First-principles data

Q: What does r2SCAN+rVV10 give for a free-standing (1̄01) slab of monoclinic (P21/c) HfO₂ with 8 cation layers (with 3 adsorbed NH₃ per face in a 35 Å² surface unit cell) (remark: not checked against measurements; some molecules are loosely bound and turn easily; sensitive to the arrangement of H)?
A: The cation layer 7–8 spacing change vs. bulk (layer 1 on the higher-E_vac side) is -2.3 %.

Q: What does r2SCAN+rVV10 give for a free-standing ZrO₂ slab (parent phase: polar orthorhombic Pca21, orientation: (011), cation layers: 8) (polar axis ∥ c, biaxial strain ε = -1.5%, 1 × (OH⁻ on the +P face, H⁺ on the −P face) added per 37 Å² surface cell) (remark: not checked against measurements)?
A: The Δd_7,8/d_bulk (cation layers counted from the positive-polarization face) is -8.3 %.

Task: estimate the r2SCAN+rVV10 result for a free-standing Hf₀.₅Zr₀.₅O₂ slab (parent phase: polar orthorhombic Pca21, orientation: (001), cation layers: 12) (bulk P ∥ c, alternating Hf/Zr planes, unpassivated, faces labeled by P as cut) (remark: this method missed its lab check; the film left that phase as it relaxed, and what it became depends on the search).
Answer: Δd_7,8/d_bulk (cation layers counted from the positive-polarization face) 4.6 %, Δd_8,9/d_bulk (cation layers counted from the positive-polarization face) 4.1 %, Δd_9,10/d_bulk (cation layers counted from the positive-polarization face) 4.4 %, Δd_10,11/d_bulk (cation layers counted from the positive-polarization face) 4.1 % and Δd_11,12/d_bulk (cation layers counted from the positive-polarization face) 5.1 %